Simulation summary

With r²SCAN, we obtain for rhombohedral Zr16Co2As17 (space group R-3m) an average volume per atom of 19.8 Å³ per atom.
With r²SCAN, we obtain for W3ReC4 (space group Fmm2) a net spin moment of 0.00 μB/atom.